Simulation summary

Cs5Br3I2 in C2/m, neutral interstitial F atom (F_{i}), 30-atom host supercell, chemical potentials taken from the elemental phases
functional: r2SCAN+D3(BJ)-ATM
remark: doubtful: it includes the strain energy of another functional's geometry
ΔE_f: -0.97 eV